DFT results

DFT-HSE06 run on gallium aluminum arsenide (Ga7AlAs8) (space group F-43m, No. 216), zirconium-on-aluminum substitution (Zr_Al), an ordered alloy (remark: this method missed its lab check on levels) finished: zero-phonon transition energy for hole capture by the q = 0 defect = 1.10 eV, relaxation energy for hole capture in charge state 0 = 0.08 eV, PL band maximum ħω_max for radiative capture of a VBM hole in charge state 0 = 1.02 eV, full width at half maximum of the emission band at 300 K for hole capture at charge 0 = 0.15 eV